Calculated properties

Within vdW-DF-cx, CoZnO2 in P-6m2 is found to have a D(E) averaged from about 0.2 eV below to about 0.2 eV above EF of 0.564 states/eV per atom, a spin polarization near EF of -92.51 % and a largest on-site spin moment of 2.586 Bohr magnetons.
Within PBE+U, AgBiVO4 in P4322 is found to have an atomic volume of 14.9 Å³/atom.